Computed values

Calculations on FePdTeO6 in P42nm with PBEsol+U yield an elastic constant (C11) of 198 GPa, an elastic constant (C12) of 148 GPa, an elastic constant (C13) of 166 GPa, an elastic constant (C33) of 350 GPa, an elastic constant (C44) of 77.0 GPa and an elastic constant (C66) of 123 GPa.